Simulation summary

Calculations on the ligand transfer O* + Hacnac → O-H* + acnac* (acnac = 4-iminopent-2-en-2-olate), which hands acnac to a top Si atom (originally bonded to 4 O) on a-SiO2 with 1.4 free OH/nm² (1.45 nm² supercell) with rev-vdW-DF2//r2SCAN+rVV10 (remark: not checked against measurements; another Si also takes a fifth neighbour, which the equation doesn't show; one patch of a glass that a learned potential made; the site is in a strained three-membered ring; the surface is metastable, as it has a lower form) yield an adsorption energy of the unreacted molecule (negative = exothermic) of -2.11 eV and a reaction energy relative to the separated reactants of -0.89 eV.

With rev-vdW-DF2//r2SCAN+rVV10, we obtain for the reaction GeH3SiH3(g) → GeH3* + SiH3* (dissociative adsorption) at neighbouring atoms of two dimers in one row (bare Si and bare Si) on H/Si(001)-(2×1), H-covered everywhere but the reaction site (2.36 nm² supercell) (remark: not checked against measurements) a precursor-state adsorption energy before reaction (negative = bound) of -0.62 eV and a product energy referenced to the separated reactants, at the energetically preferred site found of -2.75 eV.